Simulation summary

niobium diphosphide (space group C2/m) | a learned potential, at 300 K with vibrations, on a structure that the potential relaxed and DFT didn't | V(300 K) from an ML potential including phonons: 15.85 Å³ per atom
Tl2BaTe4 (space group I422) | HSE06 | calculated direct gap Eg^dir: 0.83 eV
Tl2Si2O7 (space group C2/m) | r2SCAN | net magnetization: 0.00 μB per atom
CsTh2S6 (space group Imm2) | r2SCAN+rVV10 | V/N: 27.1 Å³ per atom
Y5GaAl2Si7 (space group P-6m2) | linear response in r2SCAN | λ: 0.77
KTaSeF4 (space group Cmc21) | r2SCAN+rVV10 | E_f: -2.93 eV per atom
CsInO2 (space group I-42d) | GW (G₀W₀@r2SCAN) | calculated band-gap energy: 3.91 eV
Li6Sb (space group R-3m) | r2SCAN | E_f: -0.40 eV per atom